Calculated properties

Calculations on a surface Ge atom (bonded to 4 Ge; 3.4 Å below the surface's top heavy atom; one of 8 alike) of SH- and H-passivated Ge(100)-2×1 (one of each per dimer, SH lining one side of the row and H the other) with r²SCAN ΔSCF on r²SCAN+rVV10 geometries (remark: its lab check passed, but had no case like this; a 3p hole stands in for the 3d one) yield a Ge 3d5/2 ionization potential (IP, relative to vacuum, aligned to one experimental line) of 34.12 eV, a Ge 3d5/2 binding energy shift relative to the substrate peak of -0.04 eV, a Ge 3d5/2 XPS shift due to initial-state effects, measured from the substrate's own peak of -0.07 eV and a screening component of the substrate-referenced germanium 3d5/2 binding-energy shift of 0.03 eV.